Simulation summary

Q: What does DFT (r2SCAN) give for an In atom (with a share of the trapped electrons; neighbours O at 2.20, 2.20, 2.21 and 2.29 Å; nearest metal Zn at 2.64 Å; 1.67 Å from the defect) at an O vacancy (charge 0; the missing O was bonded to 1 In, 1 Ga and 2 Zn; nearest metals In at 1.7 Å, Zn at 1.9 Å, Zn at 2.1 Å, Ga at 2.6 Å and In at 3.3 Å) in amorphous-phase InGaZnO4 (remark: such values missed their lab check, which had only other elements; a learned potential made the glass)?
A: The ¹¹⁵In quadrupolar coupling constant C_Q is -154 MHz and the asymmetry ηQ of the quadrupole coupling tensor is 0.52.